First-principles data

Compound; Symmetry; System; Method; Remark; Result
Sr2Pd3AlSi4; P-4m2; neutral silicon antisite on the palladium site (5-fold site), 30-atom cell, μ_i = μ_i(pure element); TM; doubtful: it includes the strain energy of another functional's geometry; E_f 0.55 eV
Pd8Sn3; C2/m; -; DFT-PBEsol; -; mean atomic volume 15.9 Å³ per atom
SrInClBr2; P2_1/m; -; DFT-r2SCAN; -; mean atomic volume 34.5 Å³ per atom
L12 MnPt3; Pm-3m; (311) surface, 5.8 Å film; DFT-r2SCAN; -; work function Φ 4.89 eV